DFT results

## BF* → B* + F* on B-precovered Mo(321) (23.4 B atoms/nm²), periodic surface cell of 1.11 square nanometres
optB88-vdW//rev-vdW-DF2 results
remark: the same calculation in rev-vdW-DF2 missed its lab check on clean surfaces' barriers; the surface itself rearranges; the layer rearranges into a lower form than its reference; the layer has a lower arrangement that the search missed
activation energy of the reverse reaction from the separately adsorbed products: 0.68 eV